DFT results

1. (100)-oriented orthorhombic MgCdSSe surface (Pmn2_1, #31), 8.3 Å slab: HSEsol electron affinity 3.61 eV
2. (11-20)-oriented rhombohedral LaNiO3 surface, 5.4 Å slab: HSE electron affinity 5.58 eV
3. BaAl2Te4 (P4/nbm), (101) surface, 13.1 Å film: GGA-PBEsol electron affinity 3.67 eV
4. trigonal potassium lead tin arsenide (K2PbSnAs2) (P3m1, #156), (11-20) face, 8.4 Å slab: rev-vdW-DF2 electron affinity 2.82 eV
5. hexagonal tin zinc selenide (SnZnSe2) (P6_3mc, #186), freestanding sheet, 3L: r2SCAN+D3(BJ) (remark: doubtful) electron affinity 6.40 eV
6. tetragonal rubidium palladium hydride (Rb2PdH2) (I4/mmm, #139), (110) face, 9.0 Å slab: rSCAN electron affinity 1.69 eV
7. rhombohedral potassium thallium oxide (KTlO2) (R-3m, #166), (11-20) face, 6.9 Å slab: LAK electron affinity 2.93 eV
8. (100)-oriented tetragonal Tl2PtCl5Br surface (I4mm, #107), 6.9 Å slab: HSE electron affinity 4.71 eV
9. GaSF (Pnnm), sheet, 3 layers: HSE06+D3 electron affinity 4.59 eV
10. rhombohedral tin zirconium oxide (SnZrO3) (R-3, #148), freestanding sheet, 1-layer slab: r²SCAN electron affinity 2.38 eV
11. lead tin telluride (PbSnTe2), (11-20) slab, ~9 Å slab cut parallel to {110} of the cubic parent structure, with S occupying the outermost Te sites: HISS electron affinity 3.52 eV
12. TiCl2 (R3m), sheet, 1 layer: rVV10 electron affinity 3.57 eV